crystal  space group  case  theory  remark  result
SrCa3Pt6Zn2  R3m  -  PBEsol  -  density of states within about 0.4 eV of the Fermi level 0.361 states/eV per atom; shear modulus (Hill average) 53.13 GPa; Young's modulus (Hill average) 139.3 GPa; highest zone-centre vibration of the computed cell 244.2 cm⁻¹; energy of mixing from Ca2Pt3Zn and Sr2Pt3Zn in the R-3m structure 3.814 meV/atom; Poisson's ratio (Hill average) 0.311
trigonal Zr₂CN  P3m1  fixed Ti₂CN cell  r²SCAN+SOC  -  density of states within about 0.4 eV of the Fermi level 0.195 states/eV per atom
Mg5ScPd3Zn3  Imm2  -  SOGGA  -  density of states within about 0.4 eV of the Fermi level 0.396 states/eV per atom
rhombohedral Pt₂SnSe₆  R-3  -  rVV10  doubtful: it relaxed to a cell whose proportions differ from the given one's by over 8%  density of states within about 0.4 eV of the Fermi level 0.193 states/eV per atom; shear modulus (Hill average) 24.02 GPa; Young's modulus (Hill average) 60.53 GPa; elastic constant C11 133.2 GPa; elastic constant C12 38.99 GPa; elastic constant C13 29.96 GPa
beta-Nb₂C  -  -  HSE06  -  density of states within about 0.4 eV of the Fermi level 0.345 states/eV per atom; highest zone-centre vibration of the computed cell 667.2 cm⁻¹
cubic Ru₂AlSc  Fm-3m  -  HSE12s  -  density of states within about 0.4 eV of the Fermi level 0.652 states/eV per atom
tetragonal ordered Ir₃Si₀.₅Ge₀.₅  I-42m  -  vdW-DF3-opt2  -  density of states within about 0.4 eV of the Fermi level 0.628 states/eV per atom; energy of mixing from Ir3Si and Ir3Ge in the I4/mcm structure 2.507 meV/atom
cubic In₈Au₃Ni  Pm-3m  -  PBEsol  -  density of states within about 0.4 eV of the Fermi level 0.363 states/eV per atom; highest zone-centre vibration of the computed cell 183.4 cm⁻¹
FeRh4  I4/m  -  PBEsol  not the ground state  density of states within about 0.4 eV of the Fermi level 1.266 states/eV per atom; spin polarisation near the Fermi level 6.34 %; shear modulus (Hill average) 139.3 GPa; Young's modulus (Hill average) 353.8 GPa; elastic constant C11 419.4 GPa; elastic constant C12 161.1 GPa
trigonal Sn₇Ge₃PbSi  P3m1  -  vdW-DF3-opt2  -  density of states within about 0.4 eV of the Fermi level 0.126 states/eV per atom
orthorhombic In₃Ru₆Ta₂Zr  Cmmm  -  PBEsol  -  density of states within about 0.4 eV of the Fermi level 0.247 states/eV per atom; shear modulus (Hill average) 104.7 GPa; Young's modulus (Hill average) 270.3 GPa; highest zone-centre vibration of the computed cell 237.0 cm⁻¹; energy of mixing from TaRu2In and ZrRu2In in the P4/mmm structure -22.35 meV/atom; Poisson's ratio (Hill average) 0.291
orthorhombic InKS  Pnma  -  vdW-DF-cx  -  density of states within about 0.4 eV of the Fermi level 0.225 states/eV per atom
orthorhombic Pd₄Ba₄Te₃Se  Imm2  biaxially strained by +3% in the (010) plane, cell otherwise fixed  PBEsol  -  density of states within about 0.4 eV of the Fermi level 0.083 states/eV per atom; energy relative to the unstrained cell 25.06 meV/atom; mean in-plane stress, positive in tension 4.558 GPa
cubic BiPbAu  F-43m  -  SCAN+rVV10  doubtful  density of states within about 0.4 eV of the Fermi level 0.331 states/eV per atom
BaIrCoB2  I-4m2  -  r2SCAN  -  density of states within about 0.4 eV of the Fermi level 0.337 states/eV per atom; highest zone-centre vibration of the computed cell 786.9 cm⁻¹
monoclinic PtZrSTe₃  Pm  -  r2SCAN  -  density of states within about 0.4 eV of the Fermi level 0.222 states/eV per atom
monoclinic ZnTiZrN  P2/m  -  r2SCAN  -  density of states within about 0.4 eV of the Fermi level 0.505 states/eV per atom; highest zone-centre vibration of the computed cell 597.0 cm⁻¹; energy of mixing from Ti2ZnN and Zr2ZnN in the R-3m structure 61.18 meV/atom
tetragonal Zn₆AuPdIr₄  I4/mmm  -  BEEF-vdW  -  density of states within about 0.4 eV of the Fermi level 0.469 states/eV per atom
cubic Ga₄YSr  F-43m  -  AM05  -  density of states within about 0.4 eV of the Fermi level 0.494 states/eV per atom
orthorhombic Zn₄La₄AsP₃  Imm2  -  LDA  -  density of states within about 0.4 eV of the Fermi level 0.413 states/eV per atom
monoclinic Pt₃S₂SeOTe₂  Cm  -  optB86b-vdW  -  density of states within about 0.4 eV of the Fermi level 0.230 states/eV per atom
tetragonal AgZnCa₄  I422  -  optPBE-vdW  -  density of states within about 0.4 eV of the Fermi level 0.846 states/eV per atom
B2 GaCo  -  -  PBEsol  -  density of states within about 0.4 eV of the Fermi level 0.611 states/eV per atom
hexagonal TiHf₅S₆  P-62m  (0001) biaxial strain, ε = -1%  r²SCAN-L  -  density of states within about 0.4 eV of the Fermi level 0.144 states/eV per atom; energy relative to the unstrained cell 3.232 meV/atom; mean in-plane stress, positive in tension -2.751 GPa
monoclinic HfTe₂  C2/m  -  MS1  -  density of states within about 0.4 eV of the Fermi level 0.245 states/eV per atom
orthorhombic In₃Zn₃Pt₂PdZr₃  Imm2  under an applied pressure of 5 GPa  r2SCAN  -  density of states within about 0.4 eV of the Fermi level 0.341 states/eV per atom
Co4NiPtGa6  I4/mmm  at 10 GPa  HSE06  -  density of states within about 0.4 eV of the Fermi level 0.194 states/eV per atom
Ti3V2CrN6  C2/m  -  r2SCAN  -  density of states within about 0.4 eV of the Fermi level 0.459 states/eV per atom; spin polarisation near the Fermi level 12.98 %; highest zone-centre vibration of the computed cell 631.0 cm⁻¹; largest spin moment on one atom 2.365 μB
tetragonal ZnPtSr₂N  P4/mmm  -  HSE06  -  density of states within about 0.4 eV of the Fermi level 0.523 states/eV per atom; highest zone-centre vibration of the computed cell 885.4 cm⁻¹
La3SbBiAs  C2/c  -  r²SCAN+SOC  -  density of states within about 0.4 eV of the Fermi level 0.163 states/eV per atom
SrPtNi  Imma  -  PBEsol  -  density of states within about 0.4 eV of the Fermi level 0.689 states/eV per atom
hexagonal BiInTi₆  P-6m2  -  r2SCAN  -  density of states within about 0.4 eV of the Fermi level 1.186 states/eV per atom; highest zone-centre vibration of the computed cell 263.3 cm⁻¹